Computed values

At the r²SCAN+D4 level, ScSbS3 (space group P21/m, No. 11) shows a theoretical band gap Eg of 0.9 eV.